Calculated properties

Meep, on r2SCAN with the gap of HSE06 run on orthorhombic Ag3SnGe3SiP6 in #23 finished: wire-grid extinction ratio (ER) at λ = 365 nm = 53.7 dB, wire-grid polarizer transmittance at 365 nm = 56 %
G0W0 from r2SCAN run on trigonal PdAu3H in #156 finished: hot-electron lifetime at 2 eV (G0W0) = 13.5 fs, electron IMFP at 2 eV (G0W0) = 16.1 nm, electron IMFP at 5 eV (G0W0) = 3.2 nm, inelastic lifetime τ of 2 eV holes in the G0W0 approximation = 12.6 fs, G0W0 hole inelastic mean free path at 2 eV = 3.3 nm
r2SCAN+rVV10 run on tetragonal Rb2NaCaBiSe in #129 finished: formation energy = -1.07 eV atom⁻¹
DFT-r2SCAN run on tetragonal TiNb2Cu(0 0 1) slab in #129 finished: surface energy = 2.08 J m⁻²
DFT-r2SCAN run on ScMnPd2Sb2 in P-4m2 finished: cell volume per atom = 20.7 Å³/atom
DFT-r2SCAN run on Ni2RhIr2 in C2/m, wavelength: 633, thickness: 10 finished: mean absorption cross section per unit volume of a small sphere in water at wavelengths from 400 to 700 nm = 7.6 μm² per μm³, mean absorption cross section per unit volume of a small sphere in water at wavelengths from 700 to 1350 nm = 1.7 μm² per μm³, average interband ε_2 from 800 to 2500 nm = 114.7
DFT-r2SCAN run on cubic Zn3WS4 in #215 finished: net spin moment = 0.00 Bohr magnetons per atom
r2SCAN+rVV10 run on orthorhombic HgZn3Te4(1 2 0) slab in #31 finished: surface energy = 0.33 J m⁻²
r2SCAN+D4 run on triclinic Hg9Sc2Ge4F24 in #2 finished: formation energy = -2.38 eV atom⁻¹
a photodiode's simulation (drift-diffusion, with HSE06's gap and AMSET on r2SCAN's bands) run on orthorhombic LuYGaSbO7 in #74, wavelength: 248, thickness: 2000, diameter: 50, bias: 3, gap: HSE06, bands: semilocal finished: bandwidth (BW) as a photodiode = 2.92 GHz, QE at 248 nm = 96 %, bandwidth-efficiency product (BEP) = 2.79 GHz, saturation photocurrent density = 742.1 A/cm²
r2SCAN+rVV10 run on In4Se5 in C2 finished: bulk elastic modulus = 31 GPa
HSE06 without dispersion (on r2SCAN+D4's structures) run on orthorhombic BiAsO3 in #33, scheme: MBD-FI, parts: layers finished: HSE06 exfoliation energy without dispersion correction = -0.4 meV Å⁻²
DFT-r2SCAN run on cubic NiAlGe in #216 finished: formation energy = -0.42 eV atom⁻¹
DFT-r2SCAN run on Sr6Mg23Zn in Fm-3m, (311) surface finished: surface energy = 0.74 J m⁻²
DFT-r2SCAN run on PKU-5 (Al4B6O15), temperature: 300 finished: κ_L along the highest-κ direction at 300 K (r2SCAN, BTE) = 23.31 W/mK, directionally averaged lattice thermal conductivity κ_l at 300 K for a monoisotopic composition (Peierls–Boltzmann equation, r2SCAN) = 15.29 W/mK, relative weight of four-phonon processes in the scattering of heat-conducting phonons at 300 K (r2SCAN Boltzmann transport) = 4.5 %, r2SCAN BTE mean free path Λ_50 at 50% thermal conductivity accumulation at 300 K = 81.8 nm, aa component of the lattice thermal conductivity tensor at 300 K (BTE with r2SCAN force constants) = 11.18 W/mK, BTE-calculated b-direction phonon thermal conductivity κ_ph at 300 K in r2SCAN = 11.18 W/mK
DFT-r2SCAN run on LiAl3SiSb2 in P3m1 finished: electronic part of the relative permittivity at the r²SCAN level = 11.32
r2SCANh run on monoclinic La2(N3)NF2 in #12 finished: ε_∞ = 3.47, minimum optical phonon frequency at q = 0 = 38 1/cm, max. Gamma-point phonon frequency (incl. LO/TO splitting) = 2169 1/cm
HSE06 with spin-orbit coupling run on rhombohedral Hg3Mo8Se16 in #166 finished: decrease in the HSE06 bandgap on including SOC = 0.04 eV
G0W0 with the Bethe-Salpeter equation (from r2SCAN) run on rhombohedral LaAgTi2O6 in #155 finished: lowest zero-momentum exciton energy E_X (G0W0/BSE) = 3.08 eV, theoretical binding energy of the exciton associated with the optical gap = 0.25 eV
Boltzmann equation in r2SCAN run on rhombohedral Cr4Al in #166, temperature: 300 finished: average phonon linewidth-to-frequency ratio at 300 K from the Boltzmann transport equation with r2SCAN = 0.10 %, wave-like tunneling fraction of the lattice thermal conductivity at 300 K from the Boltzmann transport equation with r2SCAN = 0.00 %
DFT-HSE06 run on minium (Pb3O4) finished: theoretical energy band gap = 2.08 eV [expt.: band gap = 2.14 eV (red lead)]
DFT-HSE06 run on monoclinic Cu2In2Se3S in #5 finished: lattice thermal conductivity along the a axis at 300 K from the Boltzmann transport equation with HSE06 = 5.94 W/mK, κ_L along b at 300 K (BTE, HSE06) = 5.44 W/mK, c-axis lattice thermal conductivity at 300 K from the Boltzmann transport equation with HSE06 = 5.29 W/mK, phonon mean-free-path at a normalised accumulated thermal conductivity of 0.5 at 300 K (Peierls–Boltzmann equation, HSE06) = 214.5 nm, direction-averaged LTC in the isotopically pure limit at 300 K (phonon BTE at the HSE06 level) = 5.62 W/mK, fraction of the scattering of heat-carrying phonons arising from four-phonon (4ph) processes in an HSE06 Boltzmann transport calculation at 300 K = 16.2 %
DFT-r2SCAN run on ZrTi2Nb4In in P4/mmm finished: shear modulus = 43 GPa, Young's modulus = 115 GPa
DFT-r2SCAN run on Ag2PdO3 in C2/m finished: κ_L along the highest-κ direction at 300 K (r2SCAN, BTE) = 6.25 W/mK
DFT-r2SCAN run on orthorhombic Li4Ag3Se(1 7 0) slab in #63 finished: WF = 2.94 eV
DFT-r2SCAN run on trigonal YGeAsO6(10-12) slab in #163 finished: surface energy = 1.13 J m⁻²
DFT-PBEsol run on rhombohedral Ge2Te3 in #166 finished: net spin moment = 0.00 Bohr magnetons per atom
phonons at Γ and the response to a field (r2SCAN) run on orthorhombic LaOSe in #64, temperature: 900, bands: hse06, carriers: electrons, doping: 19 finished: total (electronic + ionic) dielectric constant passed to AMSET = 17.3, effective POP energy = 38 meV
r2SCAN+U run on FeVO3 in Pna21 finished: net spin moment = 0.00 Bohr magnetons per atom [expt.: FeVO3 (phase not stated): saturation moment per atom = 0.03 μB (4.2 K, at 11 kG, weak net moment, vibrating coil magnetometer)]
HSE06, with r2SCAN's spin-orbit correction run on perovskite SrBiO3 finished: theoretical energy gap of the photodiode's absorbing layer = 1.27 eV
r2SCAN+rVV10 run on cubic Ag3CuI4 in #215, element: Ag finished: frequency of the softest of the zone-centre optic and cell-doubling modes from r2SCAN with van der Waals interactions = 17 1/cm
DFT-r2SCAN run on spinel MgCo2O4, temperature: 300 finished: κ_L along c at 300 K (r2SCAN-BTE) = 64.28 W/mK